DFT results

BaGeMoO6 (space group P312)
functional: r2SCAN
elastic tensor component C11: 216 GPa
elastic tensor component C12: 118 GPa
elastic tensor component C13: 54.1 GPa
elastic tensor component C33: 112 GPa
elastic tensor component C44: 33.7 GPa
elastic tensor component C15: 21.2 GPa

distrontium diborate (space group #14)
functional: r2SCAN
elastic tensor component C44: 27.5 GPa
elastic tensor component C55: 34.2 GPa
elastic tensor component C66: 35.6 GPa
elastic tensor component C15: -7.5 GPa
elastic tensor component C25: -10.1 GPa
elastic tensor component C35: -30.0 GPa